C16H16N6O12 (space group P-1) by r2SCAN+rVV10 → E_above_hull 425 meV/atom, atomisation energy per atom 4.77 eV/atom, mass density 1.67 g/cm3
RhPt4 (space group R-3m) by DFT (r2SCAN) → ΔE_f -0.01 eV/atom
RuRh2Pt6 (space group #12) by DFT (r2SCAN) → Rh–Pt nearest-neighbor distance 2.70 angstrom, Ru–Pt nearest-neighbor distance 2.72 angstrom
TlLaP2Se6 (space group #14) by r2SCAN+rVV10 → m_e* 1.90 m_e
RuRhCuGe (space group F-43m) by DFT (r2SCAN) → unscreened plasma energy of the conduction electrons 5.63 eV, lowest plasmon frequency 20.26 eV, absorptance averaged over the solar spectrum in the opaque limit 40 %, visible light transmittance of a 10 nm film 28 %, mean imaginary part of the interband dielectric function from 800 to 2500 nm 29
HfPt6Sb (space group #123) by DFT (r2SCAN) → stiffness matrix element C11 304 GPa, stiffness matrix element C12 183 GPa, stiffness matrix element C13 179 GPa, stiffness matrix element C33 288 GPa, stiffness matrix element C44 52.1 GPa, stiffness matrix element C66 82.7 GPa
La5Bi4Te (space group #71) by r2SCAN+rVV10 → density of states at the Fermi level with spin-orbit coupling 0.31 per eV per atom
Mg3Pd2Zn (space group #123) by DFT (r2SCAN) → ΔE_f -0.52 eV/atom
TaAl4 (space group #87) by DFT (r2SCAN) → real part ε_1 of the complex permittivity for 633 nm light 19, optical dielectric constant (imaginary part, 633 nm) 31
MgAg2Ga5 (space group #55) by DFT (r2SCAN) → imaginary part of the interband dielectric function at 0.5 eV 158, imaginary part of the interband dielectric function at 0.75 eV 87, imaginary part of the interband dielectric function at 1 eV 54, imaginary part of the interband dielectric function at 1.25 eV 47, imaginary part of the interband dielectric function at 1.5 eV 37, imaginary part of the interband dielectric function at 2 eV 26
Ni5Pt (space group #189) by DFT (r2SCAN) → density of states at the Fermi level with spin-orbit coupling 1.39 per eV per atom, E_coh (SOC) 4.67 eV/atom
Y6As2TeSe3 (space group C2/m) by r2SCAN+rVV10 → ΔE_f -1.93 eV/atom